DFT results

With DFT-HSE06, we obtain for HgBa2PSb in P2_1/m a formation energy of -0.98 eV per atom. With r2SCAN+D3(BJ), we obtain for a free-standing 2D crystal of NbSe5 in Cmcm (3 layers) a cleavage energy of 0.34 J/m^2. Calculations on a neutral vacant ruthenium site (Va_Ru) in CoRuVSi3 in R3m (24-atom cell, from the pure elements) with MACE-MPA-0 (machine-learned potential) yield an E_form of 1.68 eV. Calculations on a titanium substitutional on tantalum (TiTa) (site 2 of 4) in MoTa7 in P2/m (1 in 28) with MGGAC yield a near-Fermi-level density of states (DOS, window half-width ≈ 0.4 eV) of 1.112 states/eV per atom. Calculations on a titanium substitutional on cobalt (TiCo) in Heusler Co2MnSi in Fm-3m (1 in 16) with PET-OMat-S (machine-learned potential) yield an energy of substitution of 0.55 eV. With PET-OMat-S+D3(BJ) (machine-learned potential), we obtain for LiMgH3 in R-3 an atomic volume of 9.0 Å³ per atom. Calculations on a ZnCaPH(11-20) slab in P6_3mc (9.9 Å film) with BLYP (remark: doubtful: it includes the strain energy of another functional's geometry) yield a surface energy per unit area of 0.63 J/m^2. Calculations on an Al3PtY3Si2(10-10) slab in P-62m (11.8 Å film) with PET-OMAD-S (machine-learned potential) yield a surface energy per unit area of 1.28 J/m^2. Calculations on Zr6Si2O15F in Cm (far pair) with DFT-r2SCAN yield a shortest F–F distance of 4.341 Å. With r2SCAN+SOC, we obtain for a CuIr(100) slab in C2/m (10.7 Å film) an electron work function of 5.18 eV. Calculations on the (101) surface of NbIr in P4/mmm (6.9 Å film) with MS-B86bl yield a calculated band gap of 0.00 eV. Experiment gives bulk NbIr (phase not stated) a band gap of 0 eV (a metal, no gap). Calculations on a neutral vacant indium site (VIn) in InFe2Hf3 in P4/mmm (24-atom cell) with MS-B86bl yield a near-Fermi-level density of states (DOS, window half-width ≈ 0.4 eV) of 0.639 states/eV per atom.